With GGA-PBE, we obtain for B1 BaO a volume of 21.6 Å³/atom.
With r2SCAN+rVV10, we obtain for CrCaSiS4 (#82) a magnetic moment of 0.00 μB/atom.
Calculations on Ni5V3B12 (#6) with r²SCAN yield a volume of 7.8 Å³/atom.
With r²SCAN, we obtain for PtSc4B2As (#140) (remark: the magnetic order is undecided) a magnetic moment of 0.09 μB/atom.
With r²SCAN, we obtain for TiFeNi2 (P4/mmm) a formation energy of -0.30 eV/atom.
With r²SCAN, we obtain for Al3OsSc3Si2 (#189) a formation energy of -0.79 eV/atom.
Calculations on Ta8ZrS (#129) with GGA-PBE yield a formation energy of -0.28 eV/atom.
Calculations on KI (P63/mmc) with r²SCAN yield a formation energy of -1.64 eV/atom. As measured, KI (Fm-3m) has a formation enthalpy of -327.9 kJ/mol (298 K).
Calculations on NbUN2 (#166) with r²SCAN yield a magnetic moment of 0.49 μB/atom.
Calculations on Mn2VO4 (Cm) with r2SCAN+U yield a formation energy of -2.17 eV/atom.
With r²SCAN, we obtain for NbSn2 (P6222) a shear modulus of 78 GPa and a Young's modulus of 192 GPa.
With r²SCAN, we obtain for CuMnCa2Si2 (#129) a density of 3.54 g/cm³, an energy above competing phases of 3 meV/atom, a cohesive energy of 3.92 eV/atom and a states at Fermi level of 0.28 per eV per atom.